{"formula": "KSn2I5", "sg": "I4/mcm", "xc": "r2SCAN+rVV10", "average QTAIM atomic volume of K [Å3]": 23.0, "average QTAIM atomic volume of Sn [Å3]": 25.4, "average QTAIM atomic volume of I [Å3]": 45.6}
{"formula": "W8Cr", "sg": "I4/mmm", "xc": "r²SCAN", "average QTAIM atomic volume of W [Å3]": 16.0, "average QTAIM atomic volume of Cr [Å3]": 11.2}
{"formula": "Sc2Pd5Cu", "sg": "Pbam", "xc": "r²SCAN", "average QTAIM atomic volume of Sc [Å3]": 9.8, "average QTAIM atomic volume of Pd [Å3]": 17.9, "average QTAIM atomic volume of Cu [Å3]": 13.2}
{"formula": "PdCu2Ag", "sg": "Fm-3m", "xc": "r²SCAN", "average QTAIM atomic volume of Pd [Å3]": 16.4, "average QTAIM atomic volume of Cu [Å3]": 11.5, "average QTAIM atomic volume of Ag [Å3]": 15.5}
{"formula": "Mg4Rh5Zn", "sg": "P4/mmm", "xc": "r²SCAN", "average QTAIM atomic volume of Mg [Å3]": 5.1, "average QTAIM atomic volume of Rh [Å3]": 22.6, "average QTAIM atomic volume of Zn [Å3]": 11.0}
{"formula": "NaTlIn2Cl4", "sg": "P2/m", "xc": "r2SCAN+rVV10", "average QTAIM atomic volume of Na [Å3]": 10.0, "average QTAIM atomic volume of Tl [Å3]": 30.2, "average QTAIM atomic volume of In [Å3]": 30.6, "average QTAIM atomic volume of Cl [Å3]": 33.3}
{"formula": "Fr3NpF7", "sg": "Cm", "xc": "r2SCAN+U", "average QTAIM atomic volume of Fr [Å3]": 41.7, "average QTAIM atomic volume of Np [Å3]": 16.4, "average QTAIM atomic volume of F [Å3]": 17.3}
{"formula": "SrHgAl2Br8", "sg": "R-3", "xc": "r2SCAN+rVV10", "average QTAIM atomic volume of Sr [Å3]": 20.1, "average QTAIM atomic volume of Hg [Å3]": 42.1, "average QTAIM atomic volume of Al [Å3]": 5.4, "average QTAIM atomic volume of Br [Å3]": 40.3}
{"formula": "ScGa2Al3", "sg": "C2/c", "xc": "r²SCAN", "average QTAIM atomic volume of Sc [Å3]": 11.5, "average QTAIM atomic volume of Ga [Å3]": 21.6, "average QTAIM atomic volume of Al [Å3]": 15.6}
{"formula": "LiAg2AsS4", "sg": "I-42m", "xc": "r²SCAN", "average QTAIM atomic volume of Li [Å3]": 4.1, "average QTAIM atomic volume of Ag [Å3]": 22.4, "average QTAIM atomic volume of As [Å3]": 14.8, "average QTAIM atomic volume of S [Å3]": 28.6}
{"formula": "RuPtGaAl", "sg": "Pmmm", "xc": "r²SCAN", "average QTAIM atomic volume of Ru [Å3]": 18.7, "average QTAIM atomic volume of Pt [Å3]": 21.0, "average QTAIM atomic volume of Ga [Å3]": 10.6, "average QTAIM atomic volume of Al [Å3]": 4.9}
{"formula": "YMo2Fe2", "sg": "I4/mmm", "xc": "r²SCAN", "average QTAIM atomic volume of Y [Å3]": 15.1, "average QTAIM atomic volume of Mo [Å3]": 17.9, "average QTAIM atomic volume of Fe [Å3]": 16.8}
{"formula": "Y4IrGa3", "sg": "Pmm2", "xc": "r²SCAN", "average QTAIM atomic volume of Y [Å3]": 17.3, "average QTAIM atomic volume of Ir [Å3]": 32.6, "average QTAIM atomic volume of Ga [Å3]": 28.0}
{"formula": "Cs3K2ScF9", "sg": "P-3m1", "xc": "r²SCAN", "average QTAIM atomic volume of Cs [Å3]": 36.8, "average QTAIM atomic volume of K [Å3]": 17.6, "average QTAIM atomic volume of Sc [Å3]": 8.0, "average QTAIM atomic volume of F [Å3]": 17.4}
{"formula": "CsPd2Hg", "sg": "R-3m", "xc": "r²SCAN", "average QTAIM atomic volume of Cs [Å3]": 42.2, "average QTAIM atomic volume of Pd [Å3]": 24.5, "average QTAIM atomic volume of Hg [Å3]": 28.5}
{"formula": "Nb3VS8", "sg": "R-3m", "xc": "r2SCAN+rVV10", "average QTAIM atomic volume of Nb [Å3]": 11.9, "average QTAIM atomic volume of V [Å3]": 9.3, "average QTAIM atomic volume of S [Å3]": 24.0}
{"formula": "SrMnAgP", "sg": "P4/nmm", "xc": "r²SCAN", "average QTAIM atomic volume of Sr [Å3]": 20.0, "average QTAIM atomic volume of Mn [Å3]": 12.6, "average QTAIM atomic volume of Ag [Å3]": 27.8, "average QTAIM atomic volume of P [Å3]": 27.8}
{"formula": "CrB2O4", "sg": "C2/c", "xc": "r2SCAN+U", "average QTAIM atomic volume of Cr [Å3]": 10.1, "average QTAIM atomic volume of B [Å3]": 1.2, "average QTAIM atomic volume of O [Å3]": 11.5}
{"formula": "SrNi3Cu9", "sg": "C2/m", "xc": "r²SCAN", "average QTAIM atomic volume of Sr [Å3]": 16.1, "average QTAIM atomic volume of Ni [Å3]": 12.5, "average QTAIM atomic volume of Cu [Å3]": 12.9}
{"formula": "Na4Co3PaO8", "sg": "C2/m", "xc": "r2SCAN+U", "average QTAIM atomic volume of Na [Å3]": 7.9, "average QTAIM atomic volume of Co [Å3]": 9.2, "average QTAIM atomic volume of Pa [Å3]": 14.9, "average QTAIM atomic volume of O [Å3]": 14.0}
{"formula": "K2ReI6", "sg": "P21/c", "xc": "r2SCAN+rVV10", "average QTAIM atomic volume of K [Å3]": 22.7, "average QTAIM atomic volume of Re [Å3]": 17.4, "average QTAIM atomic volume of I [Å3]": 46.9}
{"formula": "C16H14N4", "sg": "P-1", "xc": "r2SCAN+rVV10", "average QTAIM atomic volume of C [Å3]": 10.4, "average QTAIM atomic volume of H [Å3]": 5.9, "average QTAIM atomic volume of N [Å3]": 14.9}
{"formula": "Cs3CrS3", "sg": "Cmce", "xc": "r2SCAN+rVV10", "average QTAIM atomic volume of Cs [Å3]": 38.4, "average QTAIM atomic volume of Cr [Å3]": 11.5, "average QTAIM atomic volume of S [Å3]": 36.2}
{"formula": "Fe2NiPt8", "sg": "C2/m", "xc": "r²SCAN", "average QTAIM atomic volume of Fe [Å3]": 9.5, "average QTAIM atomic volume of Ni [Å3]": 10.3, "average QTAIM atomic volume of Pt [Å3]": 16.3}